Calculated properties

Q: What does r2SCAN give for triclinic Gd₃CuO₆(110) in P1̄, no. 2 (11.8 Å film)?
A: The E_vac − E_VBM is 5.7 eV.